DFT results

- triclinic SnWTa2S8 (P1, No. 1), P_S (site 4 of 8), 1 out of 16: HSE12s density of states within about 0.4 eV of the Fermi energy 0.229 states/eV per atom
- La2MnZnN (P4/mmm), neutral Zn vacancy, 30-atom cell: hybrid DFT (HSE06) density of states within about 0.4 eV of the Fermi energy 0.495 states/eV per atom, net spin magnetization integrated over the cell 0.000 μ_B, maximum local spin moment 3.465 μ_B
- monoclinic Zn5Ir2La5 (C2/m, No. 12): r²SCAN+D3(BJ)-ATM atomic volume 24 Å³ per atom
- tetragonal Cu4RuY5 (110) surface (P4/mmm, No. 123), slab thickness = 4.8 Å: hybrid DFT (HSE06) (remark: doubtful: it includes the strain energy of another functional's geometry) surface energy γ 1.1 J/m2
- rhombohedral Ga2IrBa (11-20) surface (R-3m, No. 166), slab thickness = 6.4 Å: hybrid DFT (HSE06) density of states within about 0.2 eV of the Fermi energy 0.608 states/eV per atom
- tetragonal NiCo2Ti (P4/mmm, No. 123), Ti_Ni^0, 32-site supercell: DFT (PBEsol) density of states within about 0.4 eV of the Fermi energy 0.995 states/eV per atom, spin polarization P close to the Fermi level -30.78 %, net spin magnetization integrated over the cell 8.302 μ_B, maximum local spin moment 0.619 μ_B
- CdZnO2 (Cm), Cu substituting for Cd (site 2 of 2), 25% Cu: hybrid DFT (HSE06) theoretical maximum gap around the Fermi energy 1.552 eV, theoretical E_LUMO − E_HOMO 1.552 eV, net spin magnetization integrated over the cell 1.001 μ_B, maximum local spin moment 0.757 μ_B
- HfWN (P3m1), neutral Hf vacancy, 27-atom cell: DFT (r2SCAN) density of states within about 0.4 eV of the Fermi energy 0.402 states/eV per atom
- tetragonal CuThPO (101) surface (P4/nmm, No. 129), slab thickness = 10.5 Å: DFT (PBEsol) surface energy γ 1.5 J/m2
- tetragonal ZnZrSc2 (110) surface (P4/mmm, No. 123), slab thickness = 6.8 Å: HISS vacuum work function 3.4 eV
- Ni5ZnP (P4/mmm), Te substituting for P, 1 in 4: DFT (PBEsol) substitutional energy 2.7 eV
- monoclinic Bi3SbSTe5 (Cm, No. 8), v_Bi^0 (site 2 of 3), 30-site supercell: MS0 (remark: doubtful: the moment doesn't fit the electron count, so bands are partly filled on this k-mesh) net spin magnetization integrated over the cell 1.445 μ_B, maximum local spin moment 0.242 μ_B
- BaCrNiAs2 (I-4m2), neutral Cr vacancy, 25-atom cell: DFT (PBEsol) density of states within about 0.4 eV of the Fermi energy 0.547 states/eV per atom, spin polarization P close to the Fermi level 13.79 %, net spin magnetization integrated over the cell 3.983 μ_B, maximum local spin moment 1.372 μ_B
- tetragonal ordered AlP0.5Sb0.5 (I-42d, No. 122), As_Sb, 1 out of 16: hybrid DFT (HSE06) theoretical maximum gap around the Fermi energy 1.802 eV, theoretical E_LUMO − E_HOMO 1.802 eV
- hexagonal Li2S (11-20) surface (P6_3/mmc, No. 194), slab thickness = 3.9 Å: DFT-LDA (remark: doubtful: it includes the strain energy of another functional's geometry) surface energy γ 0.5 J/m2
- cubic W2Nb (Fd-3m, No. 227), Sc_Nb, 1 out of 8: DFT (r2SCAN) substitutional energy -0.8 eV